1. Si(100)-(2×1), with one I on each dimer atom, etch step (*Si)2(*SiI)SiI + HI(g) → (*Si)2SiI2 + *SiHI (HI breaking the Si-Si dimer bond), 1.18 nm² cell: transition-state theory on HSE06-D3(BJ)//r²SCAN+rVV10 with a ωB97M-V cluster correction (remark: r2SCAN+rVV10 missed its lab check on barriers; a lower path may exist; includes the strain of a crowded layer) log10(rate/s⁻¹) per free site, from the gas at 1 Torr and 25 °C -39.5, log10(rate/s⁻¹) per free site, from the gas at 1 Torr and 250 °C -21.8, log10(rate/s⁻¹) per free site, from the gas at 1 Torr and 600 °C -12.3, log10 of the rate constant (s⁻¹) from the adsorbed state at 25 °C -33.4, log10 of the rate constant (s⁻¹) from the adsorbed state at 250 °C -14.3
2. amorphous SiO2 with 4.1 OH per nm², etch step (*O)3SiF + CH3F(g) → (*O)2SiF2 + *OCH3 (CH3F breaking the Si-O back bond), at the Si that starts bonded to F at 1.58, O at 1.60, O at 1.61 and O at 1.63 Å, whose 1.63 Å bond breaks, 1.45 nm² cell: transition-state theory on r²SCAN+rVV10 (remark: this method missed its lab check on barriers; one patch of a glass that a learned potential made; one site of one small amorphous model; the reference surface relaxed to a lower form; the surface is metastable, as it has a lower form) log10(r/s⁻¹) for barrier crossing per vacant site from the gas at 1 Torr and 25 °C -33.2, log10(r/s⁻¹) for barrier crossing per vacant site from the gas at 1 Torr and 250 °C -18.0, log10(r/s⁻¹) for barrier crossing per vacant site from the gas at 1 Torr and 600 °C -9.6, log10 of the rate constant in s⁻¹ for reaction from the adsorbed state at 25 °C -29.8, log10 of the rate constant in s⁻¹ for reaction from the adsorbed state at 250 °C -12.0, log10 of the rate constant in s⁻¹ for reaction from the adsorbed state at 600 °C -2.5
3. H-covered Si(001)-2×1, reaction GeH4(g) + H* → GeH3* + H2(g) (exchange with a surface group; the molecule's Ge atom gives one of its own H atoms to the leaving group, and takes the surface's) at a surface Ge atom next to Ge, 2.36 nm² cell: transition-state theory on rev-vdW-DF2//r²SCAN+rVV10 (remark: not checked against measurements; a lower path may exist) log10(rate/s⁻¹) per free site from the gas at 1 Torr, 400 °C -8.2, log10(rate/s⁻¹) per free site from the gas at 1 Torr, 600 °C -5.1, log10(rate/s⁻¹) per free site from the gas at 1 Torr, 800 °C -3.1, log10(rate/s⁻¹) per free site from the gas at 1 Torr, 1000 °C -1.7
4. (100) germanium with a 2×1 dimer reconstruction and every dimer atom singly Cl-terminated, etch step (*Ge)2(*GeCl)GeCl + NH3(g) → (*Ge)2(*GeCl)Ge(NH2) + HCl(g) (NH3 replacing Cl), computational cell spanning 1.28 nm² in the surface plane: transition-state theory on rev-vdW-DF2//r²SCAN+rVV10 (remark: r2SCAN+rVV10 missed its lab check on barriers; the products lie above the transition state; the saddle may be that of another motion) log10(r/s⁻¹) for barrier crossing per vacant site from the gas at 1 Torr and 25 °C -5.1, log10(r/s⁻¹) for barrier crossing per vacant site from the gas at 1 Torr and 250 °C -2.2, log10(r/s⁻¹) for barrier crossing per vacant site from the gas at 1 Torr and 600 °C -0.5, log10 of the rate constant in s⁻¹ for reaction from the adsorbed state at 25 °C -0.9, log10 of the rate constant in s⁻¹ for reaction from the adsorbed state at 250 °C 4.7, log10 of the rate constant in s⁻¹ for reaction from the adsorbed state at 600 °C 7.7